Computed values

SrTl2AsP in P1; DFT-LDA (remark: doubtful: it includes the strain energy of another functional's geometry); mixing energy relative to SrTl2As2 and SrTl2P2 in the R-3m structure: 1.646 meV/atom
Ag8Cu intermetallic in P-31m, (0001) facet, 6.9 Å thin film; DFT (PBEsol) (remark: doubtful); electronic density of states near the Fermi level (within about 0.2 eV): 0.260 states/eV per atom
MgMoO4 in Cmcm, neutral Mo vacancy, 36-atom cell; hybrid DFT (HSE06); average outward relaxation of the first-neighbor shell around the defect: -0.431 Å; largest host-atom relaxation distance: 1.684 Å
Ag2MoBr6 in R-3; rVV10; minimum optical phonon frequency ω_min at the Γ point (imaginary modes negative): 23.16 1/cm
VW intermetallic in Cmmm; DFT (PBEsol); mean atomic volume: 14 Å³/atom
Ba3Sb2P in P-62m, substitutional tin on the antimony site, x_Sn = 12.5%; DFT (PBEsol) (remark: doubtful: the moment doesn't fit the electron count, so bands are partly filled on this k-mesh); total magnetic moment per cell: 0.778 μB; largest on-site spin moment: 0.159 μB
CdHgSTe in I212121, neutral vacancy on the mercury sublattice, 32-site supercell, all Δμ = 0 relative to the elemental phases; DFT (PBEsol); formation enthalpy: 1.8 eV
RhPt8Pd2 intermetallic in C2/m, (001) facet, 17.8 Å thin film; hybrid DFT (HSE06); electronic density of states near the Fermi level (within about 0.2 eV): 1.208 states/eV per atom
copper chromium sulfide (CuCrS2) in R3m, (11-20) facet, 3.5 Å thin film; SCAN; E_vac − EF: 5.1 eV
potassium sodium phosphide (K2NaP) in Cmcm; DFT (PBEsol); mean atomic volume: 30 Å³/atom
Ba3WO6 in P21/c, N substituting for O (site 1 of 3), 8.33% N; PBEsol+SOC; total magnetic moment per cell: 1 μB; largest on-site spin moment: 0.509 μB; maximum absolute local orbital moment: 0.002 μB
V5Ru intermetallic in Cmmm; PET-OMAD-S (machine-learned potential); shear modulus (VRH average): 57.92 GPa; Young's modulus (Voigt–Reuss–Hill average): 158.4 GPa; maximum zone-centre vibrational frequency of the computational cell: 302.6 1/cm; Poisson's ratio from the Hill-averaged bulk and shear moduli: 0.367; vL (polycrystal): 6.022 km s⁻¹; vt (polycrystal): 2.756 km s⁻¹
Mn2Fe2PdPt5Ni6 in Fmm2; PET-OMat-S (machine-learned potential); shear modulus (VRH average): 88.59 GPa; Young's modulus (Voigt–Reuss–Hill average): 228.0 GPa; maximum zone-centre vibrational frequency of the computational cell: 253.1 1/cm; mixing energy relative to MnFePt3Ni3 and MnFePd3Ni3 in the Pmmm structure: 0.751 meV/atom; Poisson's ratio from the Hill-averaged bulk and shear moduli: 0.287; vL (polycrystal): 4.767 km s⁻¹
scandium silver germanide (Sc3Ag4Ge2) in P31m, neutral silver interstitial, 27-site supercell, all Δμ = 0 relative to the elemental phases; DFT (r2SCAN); formation enthalpy: 2.6 eV
ScZnSn intermetallic in Pnma, neutral vacancy on the tin sublattice, 24-site supercell, all Δμ = 0 relative to the elemental phases; hybrid DFT (HSE06) (remark: doubtful: it includes the strain energy of another functional's geometry); formation enthalpy: 1.2 eV
BaSrPtZn intermetallic in R3m; r2SCAN+SOC (remark: doubtful); Fermi velocity averaged over the Fermi surface: 3.375 10⁵ m/s